First-principles data

At the r2SCAN meta-GGA level, MgInSn2 in P4/mmm shows a lightness in the CIE L*a*b* color space of 93, an a* value of 1, a CIELAB b* of -1 and a chroma C* of 1.
According to r2SCAN meta-GGA, Sc4MgRu3 in P4/mmm has a lightness in the CIE L*a*b* color space of 74, an a* value of 2, a CIELAB b* of 3 and a chroma C* of 4.
According to r2SCAN meta-GGA, FeNb3S6 in P6_322 has a lightness in the CIE L*a*b* color space of 67, an a* value of -2, a CIELAB b* of -3 and a chroma C* of 4.
According to r2SCAN meta-GGA, BaPd2Si in Cmcm has a lightness in the CIE L*a*b* color space of 74, an a* value of 1, a CIELAB b* of 4 and a chroma C* of 4.
At the r2SCAN meta-GGA level, Hf2AgGa3 in Cm shows a lightness in the CIE L*a*b* color space of 76, an a* value of 1, a CIELAB b* of 0.00 and a chroma C* of 1.
At the r2SCAN meta-GGA level, Sc5Ni4In in P4/mmm shows a lightness in the CIE L*a*b* color space of 67, an a* value of 0.00, a CIELAB b* of -2 and a chroma C* of 2.
At the r2SCAN meta-GGA level, ScZnIn2 in Cmcm shows a lightness in the CIE L*a*b* color space of 84, an a* value of -2, a CIELAB b* of 8 and a chroma C* of 8.
According to r2SCAN meta-GGA, TiRhPdSn in I-4m2 has a lightness in the CIE L*a*b* color space of 76, an a* value of -1, a CIELAB b* of -1 and a chroma C* of 2.
According to r2SCAN meta-GGA, monoclinic Pt3Si has a lightness in the CIE L*a*b* color space of 80, an a* value of -1, a CIELAB b* of 4 and a chroma C* of 5.
At the r2SCAN meta-GGA level, La3RhPd2In2Sn in Amm2 shows a lightness in the CIE L*a*b* color space of 75, an a* value of -2, a CIELAB b* of 2 and a chroma C* of 3.
According to r2SCAN meta-GGA, Zr4CoRu3 in P4/mmm has a lightness in the CIE L*a*b* color space of 76, an a* value of 1, a CIELAB b* of 0.00 and a chroma C* of 1.
At the r2SCAN meta-GGA level, Sc5HfP6 in C2/m shows a lightness in the CIE L*a*b* color space of 70, an a* value of -2, a CIELAB b* of 1 and a chroma C* of 2.
According to r2SCAN meta-GGA, Sr2Mg6In3 in P-62m has a lightness in the CIE L*a*b* color space of 80, an a* value of 2, a CIELAB b* of -4 and a chroma C* of 4.
According to r2SCAN meta-GGA, ordered NbW2.5Mo2.5 in C2/m has a lightness in the CIE L*a*b* color space of 80, an a* value of 2, a CIELAB b* of 0.00 and a chroma C* of 2.
According to r2SCAN meta-GGA, CaYRu2Si4 in Pm has a lightness in the CIE L*a*b* color space of 70, an a* value of 0.00, a CIELAB b* of 0.00 and a chroma C* of 0.00.
At the r2SCAN meta-GGA level, Sc2Ni3CuSi4 in P-4m2 shows a lightness in the CIE L*a*b* color space of 73, an a* value of -1, a CIELAB b* of -2 and a chroma C* of 3.